Computed values

[r²SCAN ΔSCF on r²SCAN+rVV10 geometries] adsorbate-free Si(100) with buckled Si-Si dimers in a p(2×2) arrangement, C atom (bonded to N and 3 C) of intact adsorbed Ta(NtBu)(NEt2)3, at a coverage of 0.42/nm² (remark: its lab check passed, but had no case like this; at best metastable, as a reacted form is lower): C 1s core-level binding energy (CLBE, from the surface's pre-adsorption vacuum level, aligned to one measured peak) = 291.29 eV
[r²SCAN ΔSCF] zinc-blende aluminum arsenide (F-43m), point defect Be_{Al}, charge -1, atom: Al with 4 As at 2.45 to 2.48 Å, 4.0 Å from the defect (remark: such values missed their lab check, which had only other elements; one k-point can split like atoms by about 0.3 eV): ΔBE(Al 2p) vs. defect-free bulk = -0.36 eV, Al 2p initial-state CLS vs. defect-free bulk = -0.35 eV, final-state term of the Al 2p CLS (referenced to the defect-free bulk) = -0.01 eV